| Compound | Case | Functional | Remark | Result |
|---|---|---|---|---|
| α-cristobalite SiO2(101) with 4.9 OCH3 per nm² | RuO4 adsorbed, 1.63 nm² cell | HSE06-D3(BJ)//r²SCAN+rVV10 | not checked against measurements | adsorption energy of the intact molecule, negative when bound -0.49 eV |
| a-HfO2 with an OH site density of 6.7 sites/nm² | reaction [C2H4S2]H* + Hf(NMe2)4 → [C2H4S2]Hf(NMe2)3* + HNMe2 (Hf(NMe2)4 = tetrakis(dimethylamido)hafnium) at a full inhibitor layer of 1,2-ethanedithiol (bound by ethanedithiol + OH* → C2H5S2* + H2O; 3.3 per nm²), less one molecule per cell,, 1.19 nm² slab cell, gas phase at 10 Pa | transition-state theory on HSE06-D3(BJ)//r²SCAN+rVV10 | not checked against measurements; one patch of a glass that a learned potential made; with estimated vibrations | log10(r_net / s⁻¹) per site at 150 °C, competing reactions neglected -0.4; log10(r_net / s⁻¹) per site at 250 °C, competing reactions neglected -1.8; log10(r_net / s⁻¹) per site at 350 °C, competing reactions neglected -2.7 |
| amorphous MoO3 with 4.1 OH per nm² (a model of molybdenum's native oxide), carrying the product of O-H* + Ru(C6H6)(chd) → O-Ru(C6H6)(chd·H)* | H2 adsorbed, 1.46 nm² slab cell, gas phase at 10 Pa | transition-state theory on HSE06-D3(BJ)//r²SCAN+rVV10 | not checked against measurements; one patch of a glass that a learned potential made; the precursor's own reaction is doubtful | log10 θ_mol,eq (fractional, non-reactive) at 250 °C -7.7 |
| W(110) surface covered by half a monolayer of oxygen on triply coordinated sites in a (2×1) pattern | reaction Hf(NMe2)4 → Hf(NMe2)3* + NMe2* (Hf(NMe2)4 = tetrakis(dimethylamido)hafnium) at a full inhibitor layer of (dimethylamino)trimethylsilane (bound by SiMe3(NMe2) → SiC3H9* + C2H6N*; 1.2 per nm²), 1.70 nm² slab cell, gas phase at 10 Pa | transition-state theory on r²SCAN+rVV10 | not checked against measurements; from a constrained structure, not a true saddle; the top is only an upper limit; the top may be a constrained point on the way into the layer; with estimated vibrations | log10(ν / s⁻¹) of the reaction out of the adsorbed state at 250 °C 8.1 |